* LaPt2Ga (P63/mmc), (11-20) surface, 10.9 Å film: PBEsol electronic DOS in a window of about ±0.2 eV centered on the Fermi energy 0.486 states/eV per atom
* InBP2 (P3m1, no. 156): r²SCAN electronic DOS in a window of about ±0.2 eV centered on the Fermi energy 0.099 states/eV per atom
* strontium palladium germanide (Sr3Pd2Ge4) (C2/m, no. 12): r²SCAN electronic DOS in a window of about ±0.2 eV centered on the Fermi energy 0.389 states/eV per atom
* Ru-Ir-Co compound Ru5Ir6Co (Immm, no. 71), (001) slab, 17.0 Å thin film: r2SCAN+rVV10 electronic DOS in a window of about ±0.2 eV centered on the Fermi energy 0.979 states/eV per atom, spin polarisation in the vicinity of the Fermi level -11.61 %, maximum spin magnetic moment on a single atom 2.019 μ_B
* MgLa2NbO6 (R-3), (11-20) surface, 8.6 Å film: r2SCAN+rVV10 electronic DOS in a window of about ±0.2 eV centered on the Fermi energy 0.321 states/eV per atom
* Au-Ag compound Au8Ag (I4/mmm, no. 139): HSE06 electronic DOS in a window of about ±0.2 eV centered on the Fermi energy 0.242 states/eV per atom
* Sc-Ag-In compound Sc5Ag4In (P4/mmm, no. 123), (110) slab, 7.2 Å thin film: r²SCAN electronic DOS in a window of about ±0.2 eV centered on the Fermi energy 1.002 states/eV per atom
* Zr-Ag-Zn compound Zr4AgZn (P4/mmm, no. 123): LDA electronic DOS in a window of about ±0.2 eV centered on the Fermi energy 0.857 states/eV per atom
* V7Mo2 (C2/m), (100) surface, 13.5 Å film: HISS electronic DOS in a window of about ±0.2 eV centered on the Fermi energy 0.705 states/eV per atom
* ordered InP0.2As0.8 (I4/mmm, no. 139), (100) slab, 7.9 Å thin film: HSE06 (remark: doubtful) electronic DOS in a window of about ±0.2 eV centered on the Fermi energy 0.312 states/eV per atom
* rock salt PuSb, (001) slab, 12.3 Å thin film: BLYP electronic DOS in a window of about ±0.2 eV centered on the Fermi energy 3.439 states/eV per atom, spin polarisation in the vicinity of the Fermi level 97.47 %, maximum spin magnetic moment on a single atom 5.082 μ_B
* scandium nickel antimonide (ScNi2Sb) (P6_3/mmc, no. 194), (10-10) slab, 10.9 Å thin film: r2SCAN+rVV10 electronic DOS in a window of about ±0.2 eV centered on the Fermi energy 0.628 states/eV per atom
* Ca-Ag-Zn compound Ca3Ag2Zn (P4/mmm, no. 123), (101) slab, 6.9 Å thin film: r2SCAN+SOC (remark: doubtful) electronic DOS in a window of about ±0.2 eV centered on the Fermi energy 0.660 states/eV per atom
* ordered WSe0.5Te1.5 (Pm, no. 6), 2D form, 2-layer stack: rVV10 electronic DOS in a window of about ±0.2 eV centered on the Fermi energy 0.213 states/eV per atom
* Mg-Rh-Sn compound Mg5Rh6Sn (Cmmm, no. 65), (010) slab, 19.7 Å thin film: PBEsol (remark: doubtful) electronic DOS in a window of about ±0.2 eV centered on the Fermi energy 0.506 states/eV per atom
* HfZrAuAg (P4mm), (110) surface, 9.8 Å film: r2SCAN+SOC electronic DOS in a window of about ±0.2 eV centered on the Fermi energy 0.659 states/eV per atom
* BaSrGe2 (Pmc21), (010) surface, 6.3 Å film: PBEsol electronic DOS in a window of about ±0.2 eV centered on the Fermi energy 0.443 states/eV per atom
* zirconium molybdenum nitride (ZrMoN) (P4/nmm, no. 129), (100) slab, 4.8 Å thin film: HSE06 electronic DOS in a window of about ±0.2 eV centered on the Fermi energy 0.744 states/eV per atom
* Ta2SnSe4 (Imm2): PBEsol electronic DOS in a window of about ±0.2 eV centered on the Fermi energy 0.316 states/eV per atom, G_Hill 34.38 GPa, Hill-averaged Young's modulus 85.62 GPa, Poisson's ratio (Hill) 0.245, polycrystalline longitudinal elastic wave velocity vl 3.509 km/s, transverse elastic wave velocity in the polycrystal 2.039 km/s
* Mg-Ga compound MgGa (P-6m2, no. 187), (11-20) slab, 9.5 Å thin film: vdW-DF2 (remark: doubtful) electronic DOS in a window of about ±0.2 eV centered on the Fermi energy 0.443 states/eV per atom
* FeCo2Al3 (P4/mmm), (101) surface, 5.4 Å film: HSE06 electronic DOS in a window of about ±0.2 eV centered on the Fermi energy 0.117 states/eV per atom, spin polarisation in the vicinity of the Fermi level 68.19 %, maximum spin magnetic moment on a single atom 2.948 μ_B
* BaRhPd2Ga4 (R-3m): r2SCAN+D3(BJ)+SOC electronic DOS in a window of about ±0.2 eV centered on the Fermi energy 0.441 states/eV per atom
* CrRu5 (Cm): HSE06 electronic DOS in a window of about ±0.2 eV centered on the Fermi energy 0.704 states/eV per atom
* Ti4GaC2S (P-6m2, no. 187): r2SCAN+D3(BJ)-ATM electronic DOS in a window of about ±0.2 eV centered on the Fermi energy 0.274 states/eV per atom